Within r²SCAN+rVV10, a C atom (bonded to 3 H and Si) of intact adsorbed SiMeCl3 on monoclinic HfO2(-111) hydroxylated to 2.3 bridged and 2.3 terminal OH groups/nm² (areal coverage of 0.76 per square nanometer) (remark: at best metastable, as a reacted form is lower) is found to have an interatomic distance between bonded C and H atoms of 1.09 angstrom, an interatomic distance between bonded C and Si atoms of 1.85 angstrom and a height z (z = 0 at the top heavy atom of the adsorbate-free surface) of 3.2 angstrom.